[r2SCAN+rVV10] HBO2 (space group P21): calculated monolayer Eg,dir − Eg = 0.08 eV, monolayer ionization potential = 7.63 eV, ΔE_vac across an isolated layer = 0.00 eV, calculated band gap increase from bulk to freestanding monolayer = -0.02 eV, areal magnetization of an isolated monolayer = 0 μB per nm²
[r2SCAN+rVV10] Hf3Sn2Se8 (space group R-3m): calculated monolayer Eg,dir − Eg = 0.00 eV, monolayer ionization potential = 5.16 eV, ΔE_vac across an isolated layer = 0.00 eV, calculated band gap increase from bulk to freestanding monolayer = 0.88 eV, areal magnetization of an isolated monolayer = 0 μB per nm²
[r2SCAN+rVV10] BiTe2 (space group C2/m): calculated monolayer Eg,dir − Eg = 0.38 eV, monolayer ionization potential = 5.10 eV, ΔE_vac across an isolated layer = 0.00 eV, calculated band gap increase from bulk to freestanding monolayer = 0.27 eV, areal magnetization of an isolated monolayer = 0 μB per nm²
[r2SCAN+rVV10] MgBr2 (space group P-3m1): calculated monolayer Eg,dir − Eg = 0.00 eV, monolayer ionization potential = 7.75 eV, ΔE_vac across an isolated layer = 0.00 eV, calculated band gap increase from bulk to freestanding monolayer = 0.63 eV, areal magnetization of an isolated monolayer = 0 μB per nm²
[r2SCAN+D4] WMo2Se6 (space group P-62m): calculated monolayer Eg,dir − Eg = 0.00 eV, monolayer ionization potential = 5.47 eV, ΔE_vac across an isolated layer = 0.00 eV, calculated band gap increase from bulk to freestanding monolayer = 0.13 eV, areal magnetization of an isolated monolayer = 0 μB per nm²
[r2SCAN+rVV10] TlTe (space group R3m): calculated monolayer Eg,dir − Eg = 0.08 eV, monolayer ionization potential = 5.65 eV, ΔE_vac across an isolated layer = 0.00 eV, calculated band gap increase from bulk to freestanding monolayer = 0.96 eV, areal magnetization of an isolated monolayer = 0 μB per nm²
[r2SCAN+rVV10] BiPoF (space group P3m1): calculated monolayer Eg,dir − Eg = 0.00 eV, monolayer ionization potential = 5.29 eV, ΔE_vac across an isolated layer = 0.44 eV, calculated band gap increase from bulk to freestanding monolayer = 0.83 eV, areal magnetization of an isolated monolayer = 0 μB per nm²
[r2SCAN+rVV10] Li3SbTe3 (space group P31m): calculated monolayer Eg,dir − Eg = 0.07 eV, monolayer ionization potential = 5.37 eV, ΔE_vac across an isolated layer = 0.24 eV, calculated band gap increase from bulk to freestanding monolayer = 1.01 eV, areal magnetization of an isolated monolayer = 0 μB per nm²
[r2SCAN+rVV10] BiTeI (space group R3m): calculated monolayer Eg,dir − Eg = 0.34 eV, monolayer ionization potential = 5.99 eV, ΔE_vac across an isolated layer = 0.39 eV, calculated band gap increase from bulk to freestanding monolayer = 0.39 eV, areal magnetization of an isolated monolayer = 0 μB per nm²
[r2SCAN+rVV10] InBiTe3 (space group P3m1): calculated monolayer Eg,dir − Eg = 0.20 eV, monolayer ionization potential = 5.31 eV, ΔE_vac across an isolated layer = 0.87 eV, calculated band gap increase from bulk to freestanding monolayer = 0.17 eV, areal magnetization of an isolated monolayer = 0 μB per nm²
[vdW-DF-cx] InCdS2Cl (space group P3m1): calculated monolayer Eg,dir − Eg = 0.25 eV, monolayer ionization potential = 6.91 eV, ΔE_vac across an isolated layer = 0.13 eV, calculated band gap increase from bulk to freestanding monolayer = 0.15 eV, areal magnetization of an isolated monolayer = 0 μB per nm²
[optB86b-vdW] LiHS·H2O (space group Pmn21): calculated monolayer Eg,dir − Eg = 0.00 eV, monolayer ionization potential = 6.13 eV, ΔE_vac across an isolated layer = 0.00 eV, calculated band gap increase from bulk to freestanding monolayer = 0.03 eV, areal magnetization of an isolated monolayer = 0 μB per nm²
[r²SCAN] CuBr (space group P4/nmm): calculated monolayer Eg,dir − Eg = 0.00 eV, monolayer ionization potential = 5.41 eV, ΔE_vac across an isolated layer = 0.00 eV, calculated band gap increase from bulk to freestanding monolayer = 0.59 eV, areal magnetization of an isolated monolayer = 0 μB per nm²
[r2SCAN+rVV10] PdSe5 (space group P-1): calculated monolayer Eg,dir − Eg = 0.08 eV, monolayer ionization potential = 4.82 eV, ΔE_vac across an isolated layer = 0.00 eV, calculated band gap increase from bulk to freestanding monolayer = 0.31 eV, areal magnetization of an isolated monolayer = 0 μB per nm²
[r2SCAN+rVV10] CdTe (space group P4/nmm): calculated monolayer Eg,dir − Eg = 0.00 eV, monolayer ionization potential = 5.72 eV, ΔE_vac across an isolated layer = 0.00 eV, calculated band gap increase from bulk to freestanding monolayer = 0.95 eV, areal magnetization of an isolated monolayer = 0 μB per nm²
[r2SCAN+D4] TeSe2 (space group C2/m): calculated monolayer Eg,dir − Eg = 0.37 eV, monolayer ionization potential = 5.49 eV, ΔE_vac across an isolated layer = 0.00 eV, calculated band gap increase from bulk to freestanding monolayer = 1.23 eV, areal magnetization of an isolated monolayer = 0 μB per nm²
[r2SCAN+rVV10] beta-HfNBr (space group R-3m): calculated monolayer Eg,dir − Eg = 0.42 eV, monolayer ionization potential = 6.55 eV, ΔE_vac across an isolated layer = 0.00 eV, calculated band gap increase from bulk to freestanding monolayer = 0.22 eV, areal magnetization of an isolated monolayer = 0 μB per nm²
[r2SCAN+D4] Bi2Ge2Po2Te3 (space group P3m1): calculated monolayer Eg,dir − Eg = 0.15 eV, monolayer ionization potential = 4.88 eV, ΔE_vac across an isolated layer = 0.92 eV, calculated band gap increase from bulk to freestanding monolayer = 0.25 eV, areal magnetization of an isolated monolayer = 0 μB per nm²
[r2SCAN+D4] FeOCl-type ZrNBr: calculated monolayer Eg,dir − Eg = 0.00 eV, monolayer ionization potential = 6.73 eV, ΔE_vac across an isolated layer = 0.00 eV, calculated band gap increase from bulk to freestanding monolayer = 0.02 eV, areal magnetization of an isolated monolayer = 0 μB per nm²
[r2SCAN+D3] CuNCl (space group C2/m): calculated monolayer Eg,dir − Eg = 0.21 eV, monolayer ionization potential = 5.98 eV, ΔE_vac across an isolated layer = 0.00 eV, calculated band gap increase from bulk to freestanding monolayer = 0.04 eV, areal magnetization of an isolated monolayer = 0 μB per nm²
[optB86b-vdW] Si4HBr (space group P2/m): calculated monolayer Eg,dir − Eg = 0.00 eV, monolayer ionization potential = 5.56 eV, ΔE_vac across an isolated layer = 0.00 eV, calculated band gap increase from bulk to freestanding monolayer = 0.03 eV, areal magnetization of an isolated monolayer = 0 μB per nm²
[r2SCAN+rVV10] PdTeS (space group Pca21): calculated monolayer Eg,dir − Eg = 0.00 eV, monolayer ionization potential = 5.58 eV, ΔE_vac across an isolated layer = 0.77 eV, calculated band gap increase from bulk to freestanding monolayer = 1.24 eV, areal magnetization of an isolated monolayer = 0 μB per nm²
[r2SCAN+rVV10] ScOCl (space group Pmmn): calculated monolayer Eg,dir − Eg = 0.02 eV, monolayer ionization potential = 8.71 eV, ΔE_vac across an isolated layer = 0.00 eV, calculated band gap increase from bulk to freestanding monolayer = 0.05 eV, areal magnetization of an isolated monolayer = 0 μB per nm²